HSE06 + one-dimensional multiphonon theory gives interstitial Ta in monoclinic HfO2 [P21/c] (net spin 0 μB at charge +3 and 1 μB at charge +2) (remark: the spin is unsure; a lower electronic state was found; other routes probably dominate; such values missed their lab check badly, and real capture can be far faster) a direct multiphonon electron capture cross-section at 300 K, charge state +3 of 5e-18 cm², a direct multiphonon electron capture cross-section at 150 K, charge state +3 of 1.4e-18 cm², a direct multiphonon electron capture cross-section at 450 K, charge state +3 of 2.3e-17 cm², an electron trapping coefficient at 300 K via direct multiphonon emission, trap charge state +3 prior to capture of 4.6e-11 cm³/s and an activation energy of the electron capture cross-section near 300 K, charge state +3 of 0.08 eV. HSE06 + one-dimensional multiphonon theory gives Ti_Si in diamond cubic silicon (net spin 0 μB at charge 0 and 1 μB at charge -1) (remark: from an extrapolated curve; other routes probably dominate; such values missed their lab check badly, and real capture can be far faster) a direct multiphonon electron capture cross-section at 300 K, charge state 0 of 2.1e-17 cm², a direct multiphonon electron capture cross-section at 150 K, charge state 0 of 7.9e-18 cm², a direct multiphonon electron capture cross-section at 450 K, charge state 0 of 4.4e-17 cm², an electron trapping coefficient at 300 K via direct multiphonon emission, trap charge state 0 prior to capture of 4.3e-10 cm³/s and an activation energy of the electron capture cross-section near 300 K, charge state 0 of 0.05 eV. r²SCAN + one-dimensional multiphonon theory with HSE06 coupling predicts that Ni_i in wurtzite gallium(III) nitride (net spin 1 μB at charge +1 and 0 μB at charge 0) (remark: from an extrapolated curve; depends on where the coupling is taken; such values missed their lab check badly, and real capture can be far faster) has a hole-capture cross section of the 0 charge state at 300 K, direct multiphonon process of 7.3e-17 cm². DD-r²SCAN + one-dimensional multiphonon theory with HSE06 coupling predicts that Si_i in 4H-silicon carbide [P63mc, hexagonal] (net spin 1 μB at charge +3 and 0 μB at charge +2) (remark: one charge is never the lowest (negative U); other routes probably dominate; the repulsion is overstated; such values missed their lab check badly, and real capture can be far faster) has a hole-capture cross section of the +2 charge state at 300 K, direct multiphonon process of 1.9e-24 cm². HISS + one-dimensional multiphonon theory with HSE06 coupling gives Si_i in beta-silicon nitride [P63/m, hexagonal] (net spin 1 μB at charge -3 and 0 μB at charge -4, in a metastable form at charge -3) (remark: an unsure charge correction; the repulsion is overstated; such values missed their lab check badly, and real capture can be far faster) a direct multiphonon electron capture cross-section at 300 K, charge state -3 of 1.2e-22 cm².